orthorhombic CsLiCdP2O7(210) [Pmc21], terminated by half a plane of O, with half a plane of Cs2Li4O4, half a plane of O and O beneath | r²SCAN | computed Eg,surf: 2.74 eV
Ni-diopside (CaNiSi2O6), (110) surface, terminated by O (out of SiO2), with SiO (out of SiO2) and O beneath | r2SCAN+U | vertical relaxation of surface oxygen (negative towards the centre of the slab): -0.39 Å
monoclinic ZrO2 [P21/c], Nb on Zr's site next to interstitial O | HSE06 (remark: Nb_Zr–O_i(+1) is lower with its parts further apart) | net magnetic moment of the defect with charge +1: 0 μB
ScZrIn [P63/mmc], (11-20) surface, ending in ScZrIn over ScZrIn | r²SCAN | WF: 3.9 eV